DFT results

When H_i in low-density a-InGaZnO4 (ρ = 5.24 g/cm³) (mean of the values at the individual sites) is calculated with HISS (remark: a learned potential made the glass; not checked against measurements; leaves out levels buried in the valence band, so may be too shallow; some of its traps are shallow in r2SCAN, and may ionise in a larger cell), the filled Kohn-Sham defect level relative to the conduction band minimum (charge -1, as a hydroxyl beside two trapped electrons) is -1.67 eV.